Crystal; System; Theory; Remark; Shortest nonbonded distance from adsorbate Mo to surface Cl [Å]; Largest change in Mo-Cl bond length on adsorption [Å]; Largest change in Mo-O bond length on adsorption [Å]
MoOCl₄ on the Si(100)-(2×1):Cl surface, one Cl on every dimer atom; coverage 0.85 per nm², intact; r²SCAN+rVV10; the gap nearly closes, so it's sensitive to the cell and method; 3.33; 0.010; -0.001